Computed values

## low-density a-InGaZnO4 (ρ = 5.24 g/cm³), In atom (with a share of the trapped electrons; neighbours O at 2.08, 2.21 and 2.25 Å; nearest metal Zn at 2.66 Å; 2.96 Å from the defect) at interstitial H (charge -1; as a hydroxyl; nearest metals Ga at 2.5 Å, In at 2.6 Å, In at 2.9 Å, Ga at 2.9 Å and In at 3.0 Å)
LAK ΔSCF on r2SCAN geometries results
remark: not checked against measurements; a learned potential made the glass; metals trap two of the electrons, and in HSE06 such forms are almost never as stable as charge +1; includes a lasting rearrangement of the glass; without the cell's charged background, about 0.2 eV higher per unit of positive charge
indium 3d core-level binding energy minus its mean value in the film without defects: -0.18 eV